Calculations on the ordered ZnS0.5Se0.5 (10-10) surface (P6_3mc, No. 186) (film 10.3 angstroms in thickness) with Stillinger-Weber (force field) yield a surface energy γ of 0.90 J m⁻².

With r2SCAN meta-GGA, we obtain for HfZr3O8 (I-42m) a computed largest gap near EF of 4.668 eV and a computed energy separation between the highest filled and lowest empty states of 4.668 eV.

Calculations on a sheet of C with GFN1-xTB (tight binding) yield an average in-plane Young's modulus of the sheet of 172.4 N/m.

Calculations on the (001) surface of RbF (Fm-3m) (13.7 Å film) with PBE+D3(BJ) yield an E_vac − E_CBM of 0.80 eV.